According to r2SCAN meta-GGA, S substituting for Mo at the (211) twin boundary in C11b MoSi2 (substituting on the most open Mo site, one solute atom per 0.85 nm²) (remark: not checked against measurements) has a segregation energy from a substitutional site in bulk MoSi2 (negative if bound) of -1.74 eV.